DFT results

With PBE, we obtain for a (110)-oriented slab of W (approximately 11 Å thick, with Ag on the outermost W sites) an avg. NN distance r_NN of 2.735 Å, a thickness t measured between outermost atomic centres of 9.204 Å and a nearest-neighbour separation between a substitutional atom and the host film of 2.879 Å. With PBE, we obtain for the (11-20) surface of TiIn (P-6m2) (9.3 Å film) an avg. NN distance r_NN of 2.810 Å, a slab thickness between the outermost nuclei of 7.797 Å and a smallest interatomic separation of 2.688 Å. Calculations on the (1 0 0) surface plane of WTaN2 (Imm2) (7.3 Å thin film) with PBE yield an avg. NN distance r_NN of 2.134 Å, a slab thickness between the outermost nuclei of 5.696 Å and a smallest interatomic separation of 2.068 Å. With PBE, we obtain for the (110) surface of PtNiCuZn (Pmm2) (8.7 Å film) an avg. NN distance r_NN of 2.571 Å, a slab thickness between the outermost nuclei of 6.821 Å and a smallest interatomic separation of 2.531 Å.